Calculated properties

DFT-r2SCAN run on an extra Cu atom in amorphous Ti37Al27C36, relaxed from the largest voids, mean over sites (remark: this method missed its lab check; a learned potential made the glass; an estimate, as the glass settled further at some sites; other atoms move most in some hops; single hops understate the barrier to diffusion) finished: dissolution energy at the saddle point of the lowest-barrier hop, relative to bulk Cu = 0.95 eV
PBEsol on r2SCAN geometries run on Sb interstitial in a-Ti₄₂C₁₇N₄₁, starting positions at the largest voids, after relaxation, mean over sites (remark: the same calculation in r2SCAN missed its lab check; a learned potential made the glass; an estimate, as the glass settled further at some sites; some hops end in hardly any well; single hops understate the barrier to diffusion) finished: dissolution energy at the saddle point of the lowest-barrier hop, relative to bulk Sb = 2.88 eV